Computed values

In3N8Sc5 [Pmm2, No. 25], uniaxial [010] strain of +0.8%
functional: PW91
remark: doubtful
hole effective mass (harmonic mean over directions): 0.428 m_0

lithium formate monohydrate (LiCH3O3), -1.5% biaxial strain parallel to (001), zero out-of-plane strain
functional: optB88-vdW
remark: doubtful
hole effective mass (harmonic mean over directions): 4.888 m_0